## RuOCp adsorbed on Ru(10-15)
rev-vdW-DF2 results
nearest-neighbour distance from adsorbate Ru to surface Ru: 2.49 Å
d$_{min}$(C–Ru), adsorbate C to surface Ru: 2.25 Å
d$_{min}$(O–Ru), adsorbate O to surface Ru: 1.98 Å
d(Ru–C) in the adsorbate: 2.16 Å
longest intra-adsorbate C-C bond length: 1.47 Å
d(Ru–O) in the adsorbate: 1.90 Å